First-principles data

diamond cubic silicon, Te substitutional, charge +1, spin 1/2, about Td symmetry, nucleus: Si with 4 Si at 2.36 Å, 5.91 Å from the atom with the most spin, mean of 12 alike by DD-PBE0 on HSE06 geometries (remark: probably depends on the cell's size; sensitive to the k-mesh) → net spin within the atom's Voronoi cell 0.003 electrons
4H-silicon carbide, complex formed by a B substitutional on C and a C monovacancy, 4H polytype, charge 0, spin 1/2, on the quasi-cubic site of C and the quasi-cubic site of C, about C1 symmetry, nucleus: C with 4 Si at 1.86 to 1.90 Å, 1.86 Å from the atom with the most spin by r2SCAN on HSE06 geometries → net spin within the atom's Voronoi cell 0.031 electrons